| crystal | space group | system | theory | result |
|---|---|---|---|---|
| Ti$_3$ScAsP | No. 38 | - | PBEsol | average volume per atom 15.8 Å3/atom |
| magnesium fluoride (MgF$_2$) | - | (110) surface slab, t ≈ 10 Å, outermost F atoms replaced with H | PBEsol | ionization potential (IP) 5.79 eV |